Computed values

formula & symmetry & case & functional & remark & ΔE$_{sub}$ [eV] \\
\hline
monoclinic platinum zinc germanide (Pt$_{3}$Zn$_{3}$Ge$_{2}$) & Pm & In substitutional on Zn (next to 5 Pt and 1 Zn), substitution level 1/12 & MACE-MPA-0 (machine-learned potential) & doubtful: it relaxed to a cell whose proportions differ from the given one's by over 8% & 0.06 \\
monoclinic titanium niobium silicide (TiNbSi$_{4}$) & C2 & Ta substitutional on Ti, substitution level 1/5 & SevenNet-0 (machine-learned potential) & - & 0.44 \\
tetragonal ordered Al$_{0.75}$In$_{0.25}$ & I4/mmm & Cd substitutional on Al (site 2 of 2), substitution level 1/24 & PBEsol & - & 0.11 \\
tetragonal calcium beryllium germanide (CaBe$_{2}$Ge$_{2}$) & P4/nmm & Hf substitutional on Ca, substitution level 1/8 & RPBE & doubtful: it includes the strain energy of another functional's geometry & 1.50 \\
CaMg2Bi2 & P-3m1 & Sb substituting for Bi, 1 in 12 & LDA & - & -0.38 \\
InAlSb2 & R3m & Ge substituting for Sb (next to 3 Al and 1 In), 1 in 14 & LDA & doubtful: it includes the strain energy of another functional's geometry & 0.74 \\
orthorhombic hafnium titanium carbide (HfTiC) & Cmmm & Ag substitutional on Ti, substitution level 1/8 & PBEsol & - & 2.76 \\
trigonal SnSi$_{2}$CGe$_{2}$ & P3m1 & P substitutional on C, substitution level 1/4 & PET-OMAD-S (machine-learned potential) & - & -1.26 \\
cubic lead niobium oxide (PbNbO$_{3}$) & Pm$\bar{3}$m & Ga substitutional on Pb, substitution level 1/8 & LDA & doubtful: it includes the strain energy of another functional's geometry & -0.36 \\
P & - & Zn substituting for P in a sheet, 1 in 32 & LDA & doubtful: it includes the strain energy of another functional's geometry & 1.30 \\
tetragonal TaWMo intermetallic & I4mm & Zr substitutional on Ta, substitution level 1/9 & r2SCAN & - & 0.64 \\
cryolite-type Na$_{3}$ScCl$_{6}$ & - & In substitutional on Sc, substitution level 1/4 & PET-OMat-S (machine-learned potential) & - & 4.07 \\